Calculations on the (100) face of Li<sub>2</sub>MgTiO<sub>4</sub> [I-4m2] (8.1 Å thick layer) with HSE yield an ionization potential (IP) of 6.81 eV.
With SCAN, we obtain for a neutral O interstitial (O<sub>i</sub>) in hexagonal HfB<sub>2</sub> (24 atoms/cell) a near-Fermi-level density of states (DOS, window half-width ≈ 0.4 eV) of 0.143 states/eV per atom.
With TM, we obtain for the (001) surface of TiTaMo2 [Cmcm] (9.0 Å film) a near-Fermi-level density of states (DOS, window half-width ≈ 0.2 eV) of 1.012 states/eV per atom.
Calculations on CrPd<sub>8</sub> [I4/mmm] with MS-B86bl yield a net magnetic moment μ of 0.27 μB per atom.
Calculations on Sn substituting for Zn in Cu2ZnSiS4 [Pmn21] (1 in 4) with r²SCAN yield a lattice parameter a of 7.576 angstrom, a unit cell dimension b of 6.359 angstrom, a lattice constant c of 6.137 angstrom, a mean distance between the dopant and its 4 nearest neighbours of 2.720 angstrom and a relative change in mean atomic volume of 3.125 %.
With AM05, we obtain for a neutral Al vacancy in Ti3Cu2Al [P4/mmm] (24-atom cell) a near-Fermi-level density of states (DOS, window half-width ≈ 0.4 eV) of 1.248 states/eV per atom.
With GGA-PBEsol, we obtain for Be<sub>7</sub>FeCu<sub>8</sub> [Cmmm] (middle pair) (remark: doubtful) a pair interaction energy (negative = attractive) of -0.025 eV.
Calculations on a neutral vacant Se site (Vac<sub>Se</sub>) (site 3 of 3) in La<sub>6</sub>CuSe<sub>5</sub> [C2/m] (36 atoms/cell) with r²SCAN yield a near-Fermi-level density of states (DOS, window half-width ≈ 0.4 eV) of 0.686 states/eV per atom.